Calculated properties

HZO in Pc, La-Ti pair (LaZr–TiHf), polar orthorhombic phase, Hf and Zr in alternate (001) planes, charge 0, spin 1/2, about C1 symmetry, nucleus: Zr with 7 O at 2.03 to 2.29 Å, 2.17 Å from the atom with the most spin; HSE06 hybrid DFT (remark: a lower, rearranged state exists); e²qQ/h (⁹¹Zr) 34.9 MHz; quadrupolar asymmetry parameter ηQ 0.23; integrated spin magnetization in the atom's Voronoi volume -0.016 electrons; PAW-sphere s spin population of the atom -0.003 electrons; p-orbital spin population in the atom's PAW sphere -0.001 electrons; atomic d spin population ρd (PAW sphere) -0.011 electrons
monoclinic ZrO2 in P21/c, Nb on Zr's site next to interstitial O, charge 0, spin 1/2, about C1 symmetry, nucleus: Zr with 8 O at 2.07 to 2.36 Å, 2.12 Å from the atom with the most spin; DD-PBE0 on HSE06 geometries (remark: this charge is never the stable one); e²qQ/h (⁹¹Zr) 26.3 MHz; integrated spin magnetization in the atom's Voronoi volume -0.017 electrons